DFT results

ordered Sn0.125Ge0.875 (space group P3m1) (+3% biaxial strain in the (0001) plane, other dimensions held) was studied in GFN1-xTB (tight binding), where its energy relative to the unstrained cell equals 19.18 meV/atom and its mean in-plane stress, positive in tension equals 3.760 GPa.